First-principles data

According to PBE+D3(BJ), hexagonal ZrCl₃ (zirconium trichloride) (No. 193) (uniaxial [11̄00] strain of +1.5%) has an energy relative to the unstrained cell of 0.188 meV/atom and a uniaxial stress, positive in tension of 0.278 GPa.

At the PET-OMat-S (machine-learned potential) level, cubic Nb-Co compound NbCo₂ (No. 227) (biaxially strained by -1% in the (111) plane) shows an energy relative to the unstrained cell of 3.379 meV/atom and a mean in-plane stress, positive in tension of -4.400 GPa.

At the PBEsol level, monoclinic ZnP₂O₆ (zinc metaphosphate) (No. 9) (biaxially strained by +2% in the (001) plane) shows an energy relative to the unstrained cell of 2.467 meV/atom and a mean in-plane stress, positive in tension of 1.787 GPa.

According to MACE-MPA-0 (machine-learned potential), tetragonal Ti-Nb-Co compound TiNb₃Co₄ (No. 123) (biaxially strained by +1% in the (001) plane) (remark: doubtful: it relaxed to a cell whose proportions differ from the given one's by over 8%) has an energy relative to the unstrained cell of 2.577 meV/atom and a mean in-plane stress, positive in tension of 3.007 GPa.